DFT results

Task: estimate the DFT (r2SCAN) result for the recoil ejection of Ga from the surface of bare GaAs(110) (kick along the outward normal to the Ga atom, which has 3 Ga-As bonds to the surface and lies 0.66 Å below the highest atom, 1.35 nm² cell at 0 K).
Answer: mean gallium-arsenic bond length to the surface before the kick 2.42 Å, initial Bader charge of the Ga recoil atom 0.64 e and mean Bader charge on the bonded As neighbors before the kick -0.64 e